a-MoO3 with 4.1 OH/nm² (Mo native oxide model), reaction Ru(tmm)(CO)3 → Ru(tmm)(CO)2* + CO (Ru(tmm)(CO)3 = tricarbonyl(trimethylenemethane)ruthenium) at a full inhibitor layer of butanethiol (bound by BuSH + OH* → C4H9S* + H2O; 4.1 per nm²), 1.46 nm² cell; optB88-vdW//r2SCAN+rVV10 (remark: not checked against measurements; one patch of a glass that a learned potential made); final-state energy with products adsorbed, relative to reactants at infinite separation 0.86 eV
clean Mo(110) surface, reaction [C4H9O3P]H* + MoF6 → [C4H9O3P]MoF5* + HF at a full inhibitor layer of butylphosphonic acid (bound by BuPO3H2 → PC4H10O3* + ½ H2; 5.9 per nm²), 1.54 nm² cell, gas at 10 Pa; transition-state theory on optB88-vdW//r2SCAN+rVV10 (remark: not checked against measurements; each molecule is taken to wait as the bound ion; from a constrained structure, not a true saddle; its electronic state is in doubt; the adsorbed precursor is ionized, so this holds only at about one per cell; with estimated vibrations); Arrhenius activation energy for reaction from the adsorbed state (400 °C) 4.75 eV; log10 of the surface reaction rate constant relative to the adsorbed state, k in s⁻¹, T = 400 °C -23.3
clean TiN(100), reaction SiMe2(nOct)(NMe2) → SiMe2(nOct)* + NMe2* (SiMe2(nOct)(NMe2) = (dimethylamino)dimethyl(octyl)silane), 1.78 nm² cell; rev-vdW-DF2//r2SCAN+rVV10 (remark: r2SCAN+rVV10 missed its lab check on barriers); apparent activation energy relative to the separated reactants -0.04 eV
amorphous SiO2 with 4.1 OH per nm², reaction O-[C3H9Si]* + AlHMe2 → O-AlHMe* + [C3H9Si]Me (AlHMe2 = hydridodimethylaluminium) at a full inhibitor layer of (dimethylamino)trimethylsilane (bound by SiMe3(NMe2) + H* → SiC3H9* + C2H7N; 2.8 per nm²), less one molecule per cell,, 1.45 nm² cell, gas at 10 Pa; transition-state theory on r2SCAN+rVV10 (remark: not checked against measurements; one patch of a glass that a learned potential made; the slab has a lower form; with estimated vibrations); base-10 logarithm of the per-site net rate in s⁻¹ at 150 °C, assuming no competing reactions -9.5; base-10 logarithm of the per-site net rate in s⁻¹ at 250 °C, assuming no competing reactions -8.0; base-10 logarithm of the per-site net rate in s⁻¹ at 350 °C, assuming no competing reactions -7.0
clean Ru(0001) surface, reaction [C3H5O]* + HfCl4 → Cl* + [C3H5O]HfCl3* at a full inhibitor layer of acetone (bound by acetone → C3H5O* + ½ H2; 4.4 per nm²), 1.57 nm² cell; rev-vdW-DF2//r2SCAN+rVV10 (remark: not checked against measurements; from a constrained structure, not a true saddle; the top may be a constrained point on the way into the layer); apparent activation energy relative to the separated reactants -0.14 eV
bare amorphous HfO2, reaction Ru(tmm)(CO)3 → RuC7H6O3* (in which its C bonds to the surface's O; Ru(tmm)(CO)3 = tricarbonyl(trimethylenemethane)ruthenium), 1.19 nm² cell, gas at 10 Pa; transition-state theory on rev-vdW-DF2//r2SCAN+rVV10 (remark: this method missed its lab check on sticking probabilities; one patch of a glass that a learned potential made); lg(k_rev/s⁻¹), T = 250 °C 8.9
OH-terminated amorphous InGaZnO4 (6.9 OH nm⁻²), tricarbonyl(trimethylenemethane)ruthenium adsorbed on a full inhibitor layer of aniline (bound by aniline + OH* → C6H6N* + H2O; 4.3 per nm²), less one molecule per cell,, 1.16 nm² cell; HSE06-D3(BJ)//r2SCAN+rVV10 (remark: not checked against measurements; one patch of a glass that a learned potential made; the slab has a lower form); energy of molecular adsorption, with negative values meaning bound -0.71 eV
amorphous Al2O3 with 7.2 OH per nm², tris(acetylacetonato)ruthenium adsorbed, 2.22 nm² cell, gas at 10 Pa; transition-state theory on HSE06-D3(BJ)//r2SCAN+rVV10 (remark: not checked against measurements; a lower, reacted state exists; one patch of a glass that a learned potential made; the slab has a lower form); lg θeq for molecular adsorption at 250 °C, with no reactions considered -1.9
Cu2O(100) with 5.6 bridging OH per nm² (a model of copper's native oxide), carrying the product of Ru(C6H6)(chd) → C12H13Ru* + H* (by C-H scission, and then H2O leaves to the gas, taking the surface's OH with it), reaction Ru(chd)(C6H5)* + H2 → RuH(C6H5)(chd·H)*, 1.43 nm² cell; rev-vdW-DF2//r2SCAN+rVV10 (remark: not checked against measurements; the precursor's own reaction is doubtful); energy change from isolated reactants to adsorbed products, surface annealed -0.28 eV
hydroxylated monoclinic ZrO2 (-111) surface with a bridging OH density of 4.5 nm⁻², reaction [C4H8O]H* + MoCl5 → [C4H8O]MoCl4* + HCl at a full inhibitor layer of butanal (bound by butanal + H* → C4H9O*; 3.0 per nm²), less one molecule per cell,, 1.33 nm² cell, gas at 10 Pa; transition-state theory on HSE06-D3(BJ)//r2SCAN+rVV10 (remark: not checked against measurements; other bonds change too; with estimated vibrations); log10 of the surface reaction rate constant relative to the adsorbed state, k in s⁻¹, T = 400 °C 8.5
O-Ru(C5H5)*-bearing amorphous TiO2 (4.1 OH per nm²) from O-H* + Ru(C5H5)2 → O-Ru(C5H5)* + C5H6, H2 adsorbed, 1.46 nm² cell; r2SCAN+rVV10 (remark: includes a rearrangement of the surface; one patch of a glass that a learned potential made); Δμz of the cell on adsorption, with z along the outward normal and positive meaning positive end outward 0.29 e Å; ZPE correction to E_ads 0.15 eV; harmonic adsorption entropy at 250 °C and 1 bar -123 J/(mol K)
clean Co(0001) surface, reaction Ru(chd)(CO)3 → Ru(chd)(CO)2* + CO* (Ru(chd)(CO)3 = tricarbonyl(1,3-cyclohexadiene)ruthenium), 0.84 nm² cell, gas at 10 Pa; transition-state theory on optB88-vdW//r2SCAN+rVV10 (remark: r2SCAN+rVV10 missed its lab check on sticking probabilities; a lower path may exist; a structure isn't fully relaxed); log10 of the surface reaction rate constant relative to the adsorbed state, k in s⁻¹, T = 250 °C 12.4
wz-CoO(0001) with 5.7 bridging OH nm⁻², as a model of the native oxide on cobalt, reaction Ru(PhEt)(Et-chd) → Ru(PhEt)* + Et-chd (Ru(PhEt)(Et-chd) = (1-ethyl-1,4-cyclohexadiene)(ethylbenzene)ruthenium), 1.40 nm² cell, gas at 10 Pa; transition-state theory on optB88-vdW//r2SCAN+rVV10 (remark: r2SCAN+rVV10 missed its lab check on sticking probabilities; a lower path may exist; crowded by its periodic images; this method nearly closes the oxide's gap); base-10 logarithm of the per-site net rate in s⁻¹ at 150 °C, assuming no competing reactions -0.6; base-10 logarithm of the per-site net rate in s⁻¹ at 250 °C, assuming no competing reactions -0.7; base-10 logarithm of the per-site net rate in s⁻¹ at 350 °C, assuming no competing reactions -0.7; base-10 logarithm of the per-site net rate in s⁻¹ at 450 °C, assuming no competing reactions -0.7
amorphous Ta2O5 with an OH density of 4.7 nm⁻² and an adsorbed O-Ru(dmpd)* left by O-H* + Ru(dmpd)2 with loss of Hdmpd, reaction Ru(dmpd)* + H2 → RuH* + Hdmpd, 1.27 nm² cell; optB88-vdW//r2SCAN+rVV10 (remark: not checked against measurements; one patch of a glass that a learned potential made; the precursor's own reaction is doubtful; the reference surface relaxed to a lower form; the saddle covers only part of the step; the slab has a lower form); ETS − EIS, with the adsorbed state as initial state (IS) 0.23 eV; apparent activation energy relative to the separated reactants -0.11 eV
clean Cu(111) surface, H2O adsorbed on a full inhibitor layer of benzenethiol (bound by PhSH → C6H5S* + ½ H2; 5.4 per nm²), 1.48 nm² cell, gas at 10 Pa; transition-state theory on r2SCAN+rVV10 (remark: this method missed its lab check on layers' densities and losses; includes a rearrangement of the surface); lg θeq for molecular adsorption at 250 °C, with no reactions considered -12.0
clean Pt(111) surface, reaction C4H7O* → C3H7* + CO* at a full inhibitor layer of butanal (bound by butanal → C4H7O* + ½ H2; 5.4 per nm²), 1.67 nm² cell; RPBE//r2SCAN+rVV10 (remark: r2SCAN+rVV10 missed its lab check on layers' densities and losses; the reference surface relaxed to a lower form); barrier height 2.09 eV